Calculated properties

Q: What does ωB97X-D3(BJ) give for the transition state of the gas-phase ligand exchange Co(acac)2 + AlH(CH3)2 → CoH(acac) + Al(acac)(CH3)2 (quartet path, step 2 of 2; acac: acetylacetonate)?
A: The Co-O bond length (bond that breaks during the reaction) is 1.96 Å, the Co–O Mayer BO (bond cleaved in the reaction) is 0.32, the Al-H bond length (bond that breaks during the reaction) is 1.78 Å, the Al–H Mayer BO (bond cleaved in the reaction) is 0.45, the r_Co–H (bond formed during the reaction) is 1.67 Å and the Co-H Mayer bond order (bond formed by the reaction) is 0.55.

Task: estimate the LAK on r2SCAN geometries result for an O atom (bonded to 1 In and 3 Zn; 2.56 Å from the defect) at an O vacancy (charge +2; the missing O was bonded to 1 Ga and 3 Zn; nearest metals Zn at 2.3 Å, Zn at 2.5 Å, Zn at 2.6 Å, Ga at 2.8 Å and Zn at 3.2 Å) in amorphous In-Ga-Zn oxide (In:Ga:Zn = 1:3:6) (remark: such values missed their lab check; a learned potential made the glass; includes a lasting rearrangement of the glass).
Answer: nuclear quadrupole coupling constant C_Q of ¹⁷O -1.55 MHz

Task: estimate the ωB97X-D3(BJ) result for the product complex of the gas-phase ligand exchange Ta(CH3)2I3 + Al(CH3)3 → Ta(CH3)3I2 + Al(CH3)2I (singlet).
Answer: S − ΣS(free reactants) at 298 K, 1 bar -193.6 J/(mol K), length of the additional I-Al bond between the two reactants 2.66 Å, Mayer bond order (MBO) of the additional I–Al bond linking the reactants 0.57 and Hirshfeld charge of the first reactant fragment 0.14 e

Q: What does r2SCAN on HSE06 geometries give for Ga on Al's site next to Li on Al's site in wurtzite AlN in P63mc (charge 0, spin 1, about Cs symmetry, nucleus: Li with 4 N at 1.90 to 2.27 Å, part of the defect, 2.21 Å from the atom with the most spin)?
A: The contact hyperfine coupling to the lithium-7 nucleus is -10.1 MHz, the ⁷Li dipolar hyperfine coupling T (A∥ = a$_{iso}$ + 2T) is -1.28 MHz, the e²qQ/h for ⁷Li is 0.40 MHz and the Voronoi spin population of the atom is 0.056 electrons.

Q: What does rev-vdW-DF2 give for the reaction Si3H8* + Cl* → SiH3SiH2SiH2* + HCl* on Ru/Si-terminated CsCl-type RuSi(110) precovered with 7.2 Cl per nm² (0.97 nm² surface supercell) (remark: not checked against measurements; the surface itself rearranges; the layer rearranges into a higher form than its reference, and a lower one may exist; it may split as it lands; an adsorbed state may be short-lived)?
A: The reaction energy relative to isolated adsorbed species, without coadsorbate interactions is 0.99 eV.

Task: estimate the r2SCAN+rVV10 result for the reaction N-AlMe(NH2)* + NH3 → N-Al(NH2)2* + CH4 (co-reactant's ligand exchange; following N-H* + AlMe3 → N-AlMe2* + CH4 and then N-AlMe2* + NH3 → N-AlMe(NH2)* + CH4; the grafted Al is bonded to one N and two NH2 of the surface) on β-Si3N4(0001) with 6.0 NH2 and 6.0 NH per nm² (1.50 nm² cell).
Answer: outward dipole moment change Δμ per cell after the reaction step, relative to the surface before it, excluding any gas-phase product 0.10 e Å

Q: What does HSE06 on r2SCAN geometries give for interstitial copper at the 30° Shockley partial with an arsenic core in aluminum arsenide (AlAs) in F$\bar{4}$3m (Burgers vector 1/6⟨112⟩, line along ⟨110⟩, glide plane (111), core structure: glide set, with its core atoms paired along the line, one defect per 16.1 Å of line) (remark: not checked against measurements)?
A: The most stable charge state at the dislocation core with the Fermi level at mid-gap is -1 e and the stable q (bulk site, E$_{F}$ − E$_{V}$ = E$_{g}$/2) is 1 e.

Task: estimate the DD-r2SCAN result for a H interstitial defect next to Sn substituting for Hf in monoclinic hafnia in P2$_{1}$/c (total magnetic moment 1 μB for q = 0 and 0 μB for q = -1, metastable configuration at q = 0) (remark: one charge is never the lowest (negative U); it has rearranged away from the named sites; such values missed their lab check).
Answer: E$_{em}$ for electron capture at q = 0 (vertical, if radiative) 1.46 eV and vertical electron photoionization energy of the defect in charge state -1 5.15 eV

Task: estimate the optB86b-vdW result for a bilayer of GaSe-type GaInS2 (S-Ga-In-S from the bottom) on HfSe2 midway between AbC AbbA and AbC BccB stacking (sites lettered from the bottom, anions in capitals, strained to a common lattice) (remark: not checked against measurements).
Answer: out-of-plane potential difference (top minus bottom, in vacuum) -330.0 mV

Q: What does TASK give for interstitial O near the interface of SiO2 on 4H-SiC(11-20) (0.8 Å into the amorphous SiO2 from interface 1, bonded to 2 Si at charge +1, bonded to 2 Si at charge -2) (remark: one site in one model; its rebonding leaves an atom further out short of a bond; the defect moves or rebonds away from this site; a charge may be bound only by the small cell; its depth differs with its charge; the same calculation in HSE06 missed its lab check)?
A: The disproportionation energy U_eff for 2 D^q → D^(q+1) + D^(q−1), q = 0 is -0.08 eV.

Task: estimate the DD-RSH-CAM result for a W interstitial defect in ordered In$_{0.25}$Al$_{0.75}$As in P$\bar{4}$3m (ordered alloy) (remark: a lower state may be missing; this method missed its lab check).
Answer: minimum stable charge state 0.00 e

Task: estimate the RPBE//r2SCAN+rVV10 result for the ligand transfer F* + HCl → Cl* + HF, which hands Cl to a top Zn atom (originally bonded to 4 F and 1 O) on fluorinated wurtzite ZnO(10-10), with 11.9 F per nm² (1.34 nm² cell) (remark: not checked against measurements; the surface is metastable, as it has a lower form).
Answer: energy of the most stable bound state found, relative to the separated reactants -0.38 eV and E(separated products) − E(most strongly bound state found) -0.04 eV

Q: What does harmonic transition-state theory on r2SCAN+rVV10//rev-vdW-DF2 give for the reaction H2O* + O* → 2 OH* on Al/Cu-terminated η2-CuAl(001) (axes b < c < a) (remark: the same calculation in rev-vdW-DF2 missed its lab check on barriers)?
A: The log₁₀(k$_{1}$/s⁻¹), forward step, per site with θ = 1 for each adsorbed reactant, T = 200 °C is 11.4, the log₁₀(k$_{1}$/s⁻¹), forward step, per site with θ = 1 for each adsorbed reactant, T = 300 °C is 11.6, the log₁₀(k$_{1}$/s⁻¹), forward step, per site with θ = 1 for each adsorbed reactant, T = 400 °C is 11.7 and the log10 of the site-normalized backward rate constant in s⁻¹ at unit coverages, 300 °C is 4.6.

Q: What does HSE06 on r2SCAN+rVV10 geometries give for a substrate-free cubic CeO$_{2}$ film (Fm-3m fluorite phase, (100) orientation, 6 cation layers) (1 added O (peroxo) per side per 29 Å² cell) (remark: not checked against measurements)?
A: The surface energy per unit area (mean of both faces, relative to the crystal and free O2 at 0 K) is 1.45 J/m^2, the ΔE relative to bulk Fm-3m fluorite and free O$_{2}$ (0 K) is 445.1 meV per cation, the ΔE per O added as peroxide (from bare film + O$_{2}$, ΔE < 0 favourable) is -0.147 eV, the absolute difference in E$_{vac}$ between the top and bottom surfaces is 0.00 eV and the IE shift vs. bare film (from bulk E$_{v}$, avg. of both faces) is 0.42 eV.

Task: estimate the rev-vdW-DF2 result for CH3 adsorbed on Si-terminated CoSi2(111) precovered with 2.7 Me-amd per nm² (1.49 nm² cell, Me-amd: N,N'-dimethylacetamidinate) (remark: this method missed its lab check on clean surfaces; the layer has a lower arrangement that the search missed; the clean surface's cell may differ in width).
Answer: change in adsorbate binding energy from the clean surface (positive = weakened, negative = strengthened) -0.15 eV

Q: What does rev-vdW-DF2 give for the reaction Ni(EtCp)2* → Ni(cyclo[C(CHCH3)CHCHCHCH])(EtCp)* + H* on Al/Ni-terminated NiAl(110) precovered with 7.3 CH3 per nm² (1.64 nm² cell) (remark: this method missed its lab check on clean surfaces' barriers)?
A: The activation energy from the adsorbed reactant is 1.11 eV, the TS energy vs. gas-phase reactant is 0.36 eV and the change in transition-state energy from the clean surface, with both energies relative to the gas is 0.53 eV.

Q: What does r2SCAN ΔSCF on r2SCAN+rVV10 geometries give for an O atom (bonded to C and Hf, and to Al of the surface) of intact adsorbed Hf(OtBu)4 on a-Al$_{2}$O$_{3}$ with OH coverage of 7.2 nm⁻² (surface concentration Γ = 0.45 nm⁻²) (remark: its lab check passed, but had no case like this; one small patch, and a learned potential made the glass; the surface is metastable, as it has a lower form; partly dissociated, with a bond stretched by over 18%; a bond of the surface opens)?
A: The O 1s core ionization energy (relative to the vacuum level of the surface with no adsorbate, calibrated using one experimental peak) is 536.32 eV, the O 1s BE shift from the substrate signal is 0.29 eV, the initial-state term of ΔE$_{B}$(O 1s) relative to the substrate line is 0.33 eV and the final-state contribution to the O 1s core-level shift relative to the substrate peak is -0.04 eV.

Task: estimate the r2SCAN ΔSCF on r2SCAN+rVV10 geometries result for a surface Ta atom (bonded to 5 N, and to F of the adsorbate; 0.5 Å below the adsorbate-free surface's top heavy atom) beside reacted CF3 (split into CF2 (on Ta) and F (on Ta)) on bare cubic TaN(100), distorted (coverage 0.65 per nm²) (remark: its lab check passed, but had no case like this; the thin slab distorts; the surface is metastable, as it has a lower form; the slab is probably too thin, so it may be 0.4 eV off; other products may be lower).
Answer: Ta 4f7/2 BE shift from the substrate signal 0.32 eV, initial-state term of ΔE$_{B}$(Ta 4f7/2) relative to the substrate line 0.19 eV and final-state contribution to the Ta 4f7/2 core-level shift relative to the substrate peak 0.13 eV

Task: estimate the r²SCAN result for a substitutional C impurity next to a substitutional Al impurity in diamond-cubic germanium (at the measured lattice, charge -1, C3v symmetry, atom: the defect's Al, with 1 C and 3 Ge as neighbours).
Answer: highest local vibrational mode (LVM) frequency with only this atom allowed to move 345 1/cm, single-atom vibrational frequency along the axis of intermediate stiffness with all other atoms frozen 306 1/cm and ν̃_E (softest axis, all other atoms fixed) 306 1/cm

Task: estimate the r2SCAN+rVV10 + harmonic transition-state theory on rescaled r2SCAN geometries and vibrations result for Cl diffusing interstitially in hafnium diboride (HfB$_{2}$) in P6/mmm (direction of maximum diffusivity [001], in Cl$_{2}$ at 1 bar, extrapolated from infinite dilution, compound phases not considered) (remark: not checked against measurements).
Answer: common logarithm of the permeability coefficient in atoms per metre per second at 100 °C -162.3, common logarithm of the permeability coefficient in atoms per metre per second at 400 °C -82.0 and common logarithm of the permeability coefficient in atoms per metre per second at 800 °C -44.8

Task: estimate the r2SCAN ΔSCF result for N substituting for O next to Hf substituting for In in cubic indium(III) oxide (charge 0, on the In site with 6 O at 2.13 to 2.23 Å, atom: In with 1 N at 2.13 Å and 5 O at 2.17 to 2.27 Å, 2.1 Å from the defect) (remark: such values missed their lab check, which had only other elements).
Answer: In 3d core-level shift relative to the same site in the perfect crystal -0.31 eV, In 3d core-level binding energy shift relative to the average over In sites in the perfect crystal -0.30 eV, initial-state component of the indium 3d XPS chemical shift, referenced to the same crystallographic site in the defect-free host -0.20 eV and core-hole screening component of the indium 3d XPS chemical shift vs. the same crystallographic site in the defect-free crystal -0.11 eV

Q: What does r²SCAN give for an O vacancy holding one H in amorphous In-W-Zn oxide (In:W:Zn = 3:1:2) (charge 0, with H bonded to In at 1.85 Å, In at 2.15 Å, and 2.78 Å from the nearest O) (remark: a learned potential made the glass)?
A: The QTAIM charge of H is -0.45 e.

Task: estimate the PBEsol result for antipolar orthorhombic Pbca Hf$_{0.5}$Zr$_{0.5}$O$_{2}$ with a gadolinium cation fraction of 12.5% and a compensating oxygen-vacancy concentration of 3.12% of O sites (in-plane lattice fixed to the polar phase's (001) plane at 0% biaxial strain, most stable orientation of this phase, one Hf$_{14}$Zr$_{14}$Gd$_{4}$O$_{62}$ special quasirandom structure) (remark: not checked against measurements; 4f levels left out).
Answer: calculated band gap (counting any defect levels) 3.72 eV

Q: What does ωB97M-V/C-PCM//B3LYP-D4 give for the aqueous cleavage of the Si-N bond of Si(OSi(OH)3)(OH)2-NHSiH3 (a cluster model of nitride with silica on it) by two HF (associative reaction path, 1 M etchant as a preformed complex, 3 added explicit waters) (remark: this method missed its lab check; the change with temperature is unreliable; ωB97M-V's Si-N barriers are far below those from measured etch rates)?
A: The base-10 logarithm of the per-bond Eyring rate in s⁻¹ at 80 °C and a pre-associated etchant concentration of 1 mol L⁻¹ is 6.6.

Q: What does ωB97M-V//ωB97X-D3(BJ) give for the gas-phase dissociation W(NtBu)2(NMe2)2⁺ → W(NtBu)2(NMe2) + NMe2⁺ (rearranged) (remark: not checked against measurements)?
A: The D(0 K) is 2.24 eV.

Task: estimate the ωB97M-V//r2SCAN+rVV10 result for the reaction Zr* + 4 F* + 4 SiI4(g) → ZrI4(g) + 4 SiFI3(g) at the added Zr atom (originally bonded to 6 F) on β-ZrF$_{4}$(100) decorated with a single ZrF$_{4}$ unit (surface unit cell of 1.54 nm²) (remark: r2SCAN+rVV10 missed its lab check on which materials etch).
Answer: net reaction energy per atom removed 1.13 eV

Task: estimate the r²SCAN result for the 12 non-hydroxyl O atoms (those within 4 Å of the defect) at interstitial H (charge +1; as a hydroxyl; nearest metals In at 2.5 Å, In at 2.6 Å, Ga at 2.9 Å, In at 3.2 Å and In at 3.5 Å) in amorphous InGaZnO4 of low density (5.53 g/cm³) (remark: not checked against measurements; a learned potential made the glass; without the cell's charged background, about 0.2 eV higher per unit of positive charge).
Answer: average initial-state O 1s core-level binding energy shift relative to the same atoms in the defect-free structure 0.09 eV

Q: What does binary-encounter-Bethe (BEB) theory on G0W0 levels//ωB97X-D3(BJ) give for gaseous TeCl(NEtMe) (name: chloro(ethylmethylamido)tellurium) (remark: not checked against measurements)?
A: The electron-impact total ionization cross section (TICS) at 10 eV is 0.669 Å², the electron-impact total ionization cross section (TICS) at 12 eV is 1.68 Å², the electron-impact total ionization cross section (TICS) at 15 eV is 4.21 Å², the electron-impact total ionization cross section (TICS) at 20 eV is 8.85 Å², the electron-impact total ionization cross section (TICS) at 30 eV is 15.1 Å² and the electron-impact total ionization cross section (TICS) at 50 eV is 19.7 Å².

Q: What does ωB97M-V/C-PCM//B3LYP-D4 give for the aqueous cleavage of the Si-H bond of Si(OSiH3)(SiH3)2-H (a cluster model of silicon's native oxide) by HF2⁻ (3 further explicit waters, etchant at 1 mol/L, associative path) (remark: this method missed its lab check)?
A: The free energy of activation ΔG$_{act}$ (25 °C, max. rise from reactants or any prior minimum) is 72.1 kJ/mol and the base-10 logarithm of the per-bond Eyring rate in s⁻¹ at 25 °C and an etchant concentration of 1 mol L⁻¹ is 0.2.

Task: estimate the ωB97M-V/C-PCM//B3LYP-D4 result for the aqueous cleavage of the Si-O bond of Si(OH)3-OC(O)CH3 (a cluster model of deposited SiO2) by water (neat H₂O, associative path, 3 added explicit H₂O) (remark: this method missed its lab check; no saddle was found, so a constrained structure stands in for it).
Answer: relative Gibbs energy of TS2 (Si-O cleavage and H transfer, 25 °C, separated reactants = 0) 53.6 kJ/mol

Q: What does LAK ΔSCF on r2SCAN geometries give for a Zn atom (with a share of the trapped electrons; neighbours O at 1.97, 2.00 and 2.10 Å; nearest metal In at 2.54 Å; 1.42 Å from the defect) at an O vacancy (charge 0; the missing O was bonded to 2 In, 1 Ga and 1 Zn; nearest metals Zn at 1.4 Å, In at 1.8 Å, In at 2.3 Å, Ga at 2.7 Å and Ga at 3.8 Å) in amorphous multicomponent oxide with In, Ga and Zn cations in a mole ratio of 2:3:1 (remark: not checked against measurements; a learned potential made the glass)?
A: The Zn 2p XPS binding energy shift vs. the mean over Zn atoms in the defect-free film is 0.31 eV.

Q: What does PBEsol give for the band of the antisymmetric N-C stretch of CH3 bonded to N (mixed with the rock of CH3 bonded to N; the 2nd highest in wavenumber of 3 such; one mode per cell) at the reacting site after the step Ti(NMe2)4 → Ti(NMe2)3* + NMe2* on pristine Ir(111) slab (1.0 nm² supercell) (remark: not checked against measurements; the product may have lower forms)?
A: The IR intensity per cell with the field normal to the surface is 0.1 km/mol.